DFT results

According to r2SCAN+rVV10, one HF molecule in ordinary-density a-SiO2 constructed with a bond-switching algorithm (remark: not checked against measurements; the glass is a bond-switching model) has a median permeation barrier over 5 cells (highest point on the lowest-barrier path through the glass, relative to the free gas) of -0.10 eV, an E_top − E_gas for permeation, ZPE included (highest point of the easiest path through the glass above the free-gas level, 5-cell median) of -0.02 eV, a diffusion energy barrier ΔE_diff (top of the easiest pathway through the glass, with the lowest-energy site as zero), median value for 5 cells of 0.45 eV and an activation energy for diffusion with ZPE correction (peak of the most favourable route through the glass, measured from the lowest-energy site, median across 5 cells) of 0.46 eV.

At the rev-vdW-DF2 on r2SCAN+rVV10 geometries level, one He atom in amorphous Y2Si2O7 (at one cell's bottleneck, in a ring of 2 Y, 2 Si and 4 O atoms, centred 1.42 Å from the nearest atom of the undisturbed glass, closest contact He to O 2.04 Å) (remark: not checked against measurements; a learned potential made the glass; bonds of the glass change) shows a permeation activation energy EP (maximum along the most favorable pathway through the glass, measured from the free gas) of 1.42 eV and an overall diffusion barrier along the optimal minimum-energy path (MEP) through the glass, referenced to the lowest-energy site of 1.35 eV.